- Pd7Cu4Au (P-3m1, No. 164): r2SCAN nearest neighbours (Cu–Cu) 2.51 Å, nearest neighbours (Pd–Cu) 2.53 Å, nearest neighbours (Pd–Pd) 2.65 Å, nearest neighbours (Pd–Au) 2.66 Å